Calculated properties

## gaseous InMe(acac), name: (acetylacetonato)(methyl)indium
G0W0@ωB97X-D3(BJ)//ωB97X-D3(BJ) results
remark: not checked against measurements
binding energy of occupied level 19 (counted from the highest, with levels of like energy grouped): 19.3 eV
binding energy of occupied level 20 (counted from the highest, with levels of like energy grouped): 21.4 eV
binding energy of occupied level 21 (counted from the highest, with levels of like energy grouped): 22.7 eV
binding energy of occupied level 22 (counted from the highest, with levels of like energy grouped): 23.6 eV
binding energy of occupied level 23 (counted from the highest, with levels of like energy grouped): 23.7 eV
binding energy of occupied level 24 (counted from the highest, with levels of like energy grouped): 24.2 eV